Computed values

- β-InSe: PBE+D3(BJ) minimum optical phonon frequency ω_min at the Γ point (imaginary modes negative) 17.28 cm-1
- Ta2MoCo9 intermetallic (space group R3m): EAM (force field) volume 12.2 Å³/atom
- ytterbium zinc sulfide (YbZnS2) (space group R-3m), pressure: 6 GPa: PBE length of lattice vector a 3.746 Å, lattice constant c 17.87 Å, crystal density 6.939 g/cm3, mean distance to the closest neighbouring atom 2.586 Å, minimum first-shell distance around Zn 2.543 Å, longest Zn–neighbour distance in the first coordination sphere 2.543 Å
- ordered W0.8Mo0.2N (space group P-6m2): PBE electronic density of states near the Fermi level (within about 0.2 eV) 0.558 states/eV per atom
- Al1 As1 Br1 Cu1 (space group I2_12_12_1): PBE0 calculated lowest direct bandgap 2.916 eV
- ordered Si2.5Ge0.5C2 (space group R3m): rev-vdW-DF2 volume 12.7 Å³/atom
- B1 C1 Co2 Fe2 (space group Pm), ε_[100] = +3%, uniaxial: PET-OMat-S (machine-learned potential) volume 9.6 Å³/atom
- Mo1 Se1 Te1, isolated sheet, ε_biax = +1.2% in plane: r²SCAN electron band mass 0.50 m_e